With HSE06, we obtain for WMoRhPt [Pmmm] (remark: without LO-TO splitting) a top zone-centre optical mode of 227 cm⁻¹.

Calculations on NbNi [P4/mmm] (at the lattice parameters of VNi) with SOGGA11 (remark: without LO-TO splitting) yield a top zone-centre optical mode of 279 cm⁻¹.

With PBEsol, we obtain for GeSi7 [R3] (remark: without LO-TO splitting) a top zone-centre optical mode of 450 cm⁻¹.

With PBEsol, we obtain for yttrium(III) selenide [R-3c] (at the lattice parameters of Sc2Se3) (remark: without LO-TO splitting) a top zone-centre optical mode of 278 cm⁻¹.

When unstrained ZrSe3 (ZrSe3 type, P21/m) is measured, the highest zone-centre phonon is 302 cm⁻¹ (Ag mode, Se-Se pair stretch, Raman). With GFN1-xTB (tight binding), we obtain for zirconium triselenide [P21/m] (+2% axial strain in the [010] direction) (remark: without LO-TO splitting) a top zone-centre optical mode of 243 cm⁻¹.

Calculations on Cd2AsI [I-42d] (3 GPa) with CAM-B3LYP (remark: without LO-TO splitting) yield a top zone-centre optical mode of 270 cm⁻¹.

With PBEsol, we obtain for Sc2InGaO6 [P-3m1] (-3% axial strain in the [0001] direction) (remark: without LO-TO splitting) a top zone-centre optical mode of 673 cm⁻¹.

With SevenNet-l3i5 (machine-learned potential), we obtain for Mn2P [P4/nmm] (on the lattice of Mn2As) (remark: without LO-TO splitting) a top zone-centre optical mode of 353 cm⁻¹.

With r2SCAN+D3(BJ), we obtain for ZrTe2S [P21/m] (remark: without LO-TO splitting) a top zone-centre optical mode of 323 cm⁻¹.

Calculations on Sr3Ca5As4 [C2] ([010]–[001] shear strain: +2.25%) with MACE-MPA-0+D3(BJ) (machine-learned potential) (remark: without LO-TO splitting) yield a top zone-centre optical mode of 205 cm⁻¹.

With MACE-MPA-0 (machine-learned potential), we obtain for Hf6Ga2C [P4/mmm] (on the lattice of Ti6Ga2C) (remark: without LO-TO splitting) a top zone-centre optical mode of 713 cm⁻¹.

With r2SCAN, we obtain for La2CoNiO6 [R-3] (+1.2% shear strain between [11-20] and [1-100]) (remark: without LO-TO splitting) a top zone-centre optical mode of 579 cm⁻¹.